HSE06 gives Mg on Si's site next to Si on C's site in 4H-SiC (P63mc) (in its lowest form at each charge) (remark: not checked against measurements) an Ω<sub>rel</sub> at q = 0 of 17.8 Å3, a rate of change of formation energy with (001) in-plane biaxial tensile strain at charge 0 of -720 meV/% and a strain derivative of the defect formation energy under uniaxial tension along [100], charge state 0 of -285 meV/%.

HSE06 predicts that O-site F next to Hf-site In in baddeleyite-type HfO<sub>2</sub> (global-minimum configuration found for each charge state) (remark: not checked against measurements) has a relaxation volume of the defect with charge -2, electron chemical potential at the VBM of 7.6 Å3, a relaxation volume ΔV<sub>rel</sub> of the -2 charge state, Fermi energy at the conduction band edge of 7.5 Å3, a dE_f/dε_∥ ((001) biaxial strain, tension positive, charge state -2, E<sub>F</sub> = E<sub>VBM</sub>) of -53 meV/% and a linear coefficient of E<sub>f</sub>(ε) for uniaxial stress in the [100] direction, ε > 0 in tension, charge state -2, ε<sub>F</sub> at the VBM of -45 meV/%.